According to G0W0@ωB97X-D3(BJ)//ωB97X-D3(BJ), gaseous SnF4(CO) (name: carbonyltetrafluorotin) has a binding energy of occupied level 1 counted down from the HOMO, degenerate levels counted once of 14.9 eV.
At the G0W0@ωB97X-D3(BJ)//ωB97X-D3(BJ) level, gaseous InBr3(PMe3) (name: tribromo(trimethylphosphine)indium) shows a binding energy of occupied level 1 counted down from the HOMO, degenerate levels counted once of 9.7 eV.
According to G0W0@ωB97X-D3(BJ)//ωB97X-D3(BJ), gaseous Mo(NtBu)2Cl (name: bis(tert-butylimido)chloromolybdenum) (remark: not checked against measurements) has a binding energy of occupied level 1 counted down from the HOMO, degenerate levels counted once of 8.1 eV, a binding energy of occupied level 2 counted down from the HOMO, degenerate levels counted once of 8.9 eV, a binding energy of occupied level 3 counted down from the HOMO, degenerate levels counted once of 9.7 eV, a binding energy of occupied level 4 counted down from the HOMO, degenerate levels counted once of 10.0 eV, a binding energy of occupied level 5 counted down from the HOMO, degenerate levels counted once of 10.5 eV and a binding energy of occupied level 6 counted down from the HOMO, degenerate levels counted once of 11.3 eV.
According to G0W0@ωB97X-D3(BJ)//ωB97X-D3(BJ), gaseous MoO (name: molybdenum monoxide) (remark: not checked against measurements) has a binding energy of occupied level 1 counted down from the HOMO, degenerate levels counted once of 7.4 eV, a binding energy of occupied level 2 counted down from the HOMO, degenerate levels counted once of 8.0 eV, a binding energy of occupied level 3 counted down from the HOMO, degenerate levels counted once of 9.6 eV, a binding energy of occupied level 4 counted down from the HOMO, degenerate levels counted once of 11.8 eV, a binding energy of occupied level 5 counted down from the HOMO, degenerate levels counted once of 12.4 eV and a binding energy of occupied level 6 counted down from the HOMO, degenerate levels counted once of 12.4 eV.
At the G0W0@ωB97X-D3(BJ)//ωB97X-D3(BJ) level, gaseous PFBr2 (name: dibromofluorophosphine) shows a binding energy of occupied level 1 counted down from the HOMO, degenerate levels counted once of 10.4 eV, a binding energy of occupied level 2 counted down from the HOMO, degenerate levels counted once of 10.9 eV, a binding energy of occupied level 3 counted down from the HOMO, degenerate levels counted once of 11.3 eV, a binding energy of occupied level 4 counted down from the HOMO, degenerate levels counted once of 11.9 eV, a binding energy of occupied level 5 counted down from the HOMO, degenerate levels counted once of 12.7 eV and a binding energy of occupied level 6 counted down from the HOMO, degenerate levels counted once of 13.6 eV.
At the G0W0@ωB97X-D3(BJ)//ωB97X-D3(BJ) level, gaseous GaMe(NH2)2 (name: diamido(methyl)gallium) shows a binding energy of occupied level 1 counted down from the HOMO, degenerate levels counted once of 9.1 eV.
At the G0W0@ωB97X-D3(BJ)//ωB97X-D3(BJ) level, gaseous CrOCl (name: chlorooxochromium) (remark: not checked against measurements) shows a binding energy of occupied level 1 counted down from the HOMO, degenerate levels counted once of 9.5 eV, a binding energy of occupied level 2 counted down from the HOMO, degenerate levels counted once of 11.3 eV, a binding energy of occupied level 3 counted down from the HOMO, degenerate levels counted once of 11.9 eV, a binding energy of occupied level 4 counted down from the HOMO, degenerate levels counted once of 12.0 eV, a binding energy of occupied level 5 counted down from the HOMO, degenerate levels counted once of 12.0 eV and a binding energy of occupied level 6 counted down from the HOMO, degenerate levels counted once of 12.3 eV.
At the G0W0@ωB97X-D3(BJ)//ωB97X-D3(BJ) level, gaseous Re(OMe) (name: methoxorhenium) (remark: not checked against measurements) shows a binding energy of occupied level 1 counted down from the HOMO, degenerate levels counted once of 6.9 eV, a binding energy of occupied level 2 counted down from the HOMO, degenerate levels counted once of 8.5 eV, a binding energy of occupied level 3 counted down from the HOMO, degenerate levels counted once of 8.8 eV, a binding energy of occupied level 4 counted down from the HOMO, degenerate levels counted once of 9.2 eV, a binding energy of occupied level 5 counted down from the HOMO, degenerate levels counted once of 9.6 eV and a binding energy of occupied level 6 counted down from the HOMO, degenerate levels counted once of 11.1 eV.
According to G0W0@ωB97X-D3(BJ)//ωB97X-D3(BJ), gaseous MnMe(CO)4 (name: tetracarbonyl(methyl)manganese) (remark: not checked against measurements) has a binding energy of occupied level 1 counted down from the HOMO, degenerate levels counted once of 8.5 eV, a binding energy of occupied level 2 counted down from the HOMO, degenerate levels counted once of 8.5 eV, a binding energy of occupied level 3 counted down from the HOMO, degenerate levels counted once of 8.9 eV, a binding energy of occupied level 4 counted down from the HOMO, degenerate levels counted once of 9.4 eV, a binding energy of occupied level 5 counted down from the HOMO, degenerate levels counted once of 13.1 eV and a binding energy of occupied level 6 counted down from the HOMO, degenerate levels counted once of 13.6 eV.
According to G0W0@ωB97X-D3(BJ)//ωB97X-D3(BJ), gaseous GaH2(OtBu) (name: (tert-butoxo)dihydridogallium) has a binding energy of occupied level 1 counted down from the HOMO, degenerate levels counted once of 10.1 eV.
According to G0W0@ωB97X-D3(BJ)//ωB97X-D3(BJ), gaseous AlEtCl2 (name: dichloro(ethyl)aluminium) has a binding energy of occupied level 1 counted down from the HOMO, degenerate levels counted once of 10.8 eV.
At the G0W0@ωB97X-D3(BJ)//ωB97X-D3(BJ) level, gaseous Mn(CO)5 (name: pentacarbonylmanganese) (remark: not checked against measurements) shows a binding energy of occupied level 1 counted down from the HOMO, degenerate levels counted once of 7.5 eV, a binding energy of occupied level 2 counted down from the HOMO, degenerate levels counted once of 8.4 eV, a binding energy of occupied level 3 counted down from the HOMO, degenerate levels counted once of 8.8 eV, a binding energy of occupied level 4 counted down from the HOMO, degenerate levels counted once of 9.2 eV, a binding energy of occupied level 5 counted down from the HOMO, degenerate levels counted once of 14.5 eV and a binding energy of occupied level 6 counted down from the HOMO, degenerate levels counted once of 14.5 eV.